B3LYP-D4/C-PCM gives the first intermediate in the aqueous cleavage of the Si-Sb bond of SiH2(OH)-SbH2 (a cluster model of antimony-doped silicon) by HF2⁻ with NH4⁺ (3 further explicit waters, etchant at 1 mol/L, its parts already together, associative path; at this point: adduct) a Si-Sb bond distance (bond to the leaving group) of 2.621 Å, a new Si–F bond length of 1.825 Å and a new bond–leaving group bond angle of 88 degrees.